Formula	Symmetry	Case	Method	Remark	Result	measured
WCo	Pmma	-	r²SCAN	-	formation energy per atom 0.21 eV atom⁻¹	-
intermetallic Co$_{4}$Pd	No. 71	-	r²SCAN	-	atomic volume 11.8 A^3/atom	-
Sc$_{3}$SeS	No. 10	-	r2SCAN+SOC	-	atomic volume 20.8 A^3/atom	-
MgYAu2Ga2	P-3m1	-	GGA-PBEsol	-	atomic volume 18.8 A^3/atom	-
silver gold selenide (Ag$_{3}$AuSe$_{2}$)	No. 166	-	HSE06	-	ρ$_{calc}$ 6.243 g cm⁻³; average nearest-neighbor distance ⟨d$_{NN}$⟩ 2.441 Å; cell parameter a 8.315 Å; unit-cell parameter c 9.042 Å; ⟨d$_{NN}$⟩ (Se site, 4-fold coordination) 2.459 Å	Ag3AuSe2 (fischesserite, I4132): density 9.05 g/cm³ (calculated from X-ray cell)
C54 RuAl$_{2}$	-	-1% (001) biaxial strain	rSCAN	-	total energy per atom referenced to zero strain 3.428 meV atom⁻¹; average of the two in-plane principal stresses (tension taken as positive) -4.049 GPa	-
aluminum vanadate	No. 12	-	MS1	-	atomic volume 10.7 A^3/atom	-
ScInAl2N4	C2/m	+2% biaxial strain in the (001) plane, other dimensions held	r²SCAN	-	average nearest-neighbor distance ⟨d$_{NN}$⟩ 2.118 Å; shortest Al nearest-neighbour distance 2.064 Å; distance from aluminum to the furthest atom in its first coordination sphere 2.154 Å	-
intermetallic MgScIrSn	No. 216	-	PET-OMat-S (machine-learned potential)	without LO-TO splitting	top zone-centre optical mode 289 cm^-1	-
Na$_{2}$SrGeBr$_{6}$	No. 146	-	PET-OMAD-S (machine-learned potential)	-	G$_{VRH}$ 7.37 GPa; modulus of elasticity (Hill average) 19.84 GPa; elastic tensor component C$_{11}$ 30.25 GPa; elastic tensor component C$_{12}$ 16.92 GPa; elastic tensor component C$_{13}$ 17.87 GPa; elastic tensor component C$_{33}$ 28.58 GPa	-
lanthanum nickel phosphide (La$_{2}$NiP$_{2}$)	No. 139	+1.5% (100) biaxial strain	HSE06	-	softest optical mode frequency at q = 0 (negative if unstable) 65.59 cm^-1	-
intermetallic RhCu$_{2}$In	No. 65	-	GGA-PBEsol	-	electronic DOS in a window of about ±0.4 eV centered on the Fermi energy 0.295 states/eV per atom	-
Ba$_{2}$Ge$_{3}$Si	No. 187	-	optPBE-vdW	-	electronic DOS in a window of about ±0.2 eV centered on the Fermi energy 0.503 states/eV per atom	-
Rb$_{2}$GeF$_{2}$Cl$_{4}$	No. 12	-	r²SCAN	-	electron band mass 0.77 m₀	-
Cu2IrMg	P4/mmm	-	GGA-PBEsol	-	softest optical mode frequency at q = 0 (negative if unstable) 159.9 cm^-1	-
Cs$_{2}$MoOF$_{5}$	No. 107	-2.4% (001) biaxial strain	GGA-PBEsol	-	softest optical mode frequency at q = 0 (negative if unstable) 43.59 cm^-1	-
La$_{2}$PTe	No. 166	using the La$_{2}$AsTe cell parameters	r²SCAN	without LO-TO splitting	top zone-centre optical mode 237 cm^-1	-
AlBN$_{2}$	No. 6	-1.5% (100) biaxial strain	HSE06	-	calculated lowest direct band-gap energy E$_{dir}$ 4.364 eV	-
Nb3Cu2	I4/mmm	-	r²SCAN	doubtful	ω$_{p}$ ∥ c 4.396 eV	-
Ga3AlP2Sb2	Cmm2	+4.5% uniaxial strain along [001]	rVV10+SOC	without LO-TO splitting	top zone-centre optical mode 356 cm^-1	-
FePTe	No. 14	-	PBEsol+DMFT	-	largest long-lived d-shell local moment in the paramagnetic state 0.000 μ_B; max. instantaneous d moment 1.574 μ_B	-
Cd$_{6}$S$_{2}$TeSe$_{3}$	No. 8	-	PBEsol+D3	-	calculated energy band gap 0.21 eV	-
beta-indium(I) chloride	-	-	HSE06	-	calculated energy band gap 1.97 eV	-
Al2NP	Pmn21	-1.5% biaxial strain in the (001) plane	TPSS	-	atomic volume 14.4 A^3/atom	-